harmonic transition-state theory on rev-vdW-DF2 gives the dissociation of adsorbed NH2N into adsorbed NHN and H on the Hf/N-terminated HfN(100) surface (remark: this method missed its lab check on barriers; the program warned about an electronic state) a log10(kf/s⁻¹) at 200 °C of 7.3, a log10(kf/s⁻¹) at 300 °C of 8.3, a log10(kf/s⁻¹) at 400 °C of 9.1 and a log10 of the site-normalized backward rate constant in s⁻¹ at unit coverages, 300 °C of 1.8. r2SCAN+rVV10 predicts that polar orthorhombic Hf0.5Zr0.5O2 (space group 29) with cation-site Sr at 3.12% and compensating O vacancies on 1.56% of the O sublattice ((001) film, -3% biaxial strain, one Zr16Hf15SrO63 SQS) has a ⟨Z*⟩ of Sr of 2.68 e, a ⟨Z*⟩ of Hf of 5.23 e, a ⟨Z*⟩ of Zr of 5.31 e and a ⟨Z*⟩ of O of -2.64 e.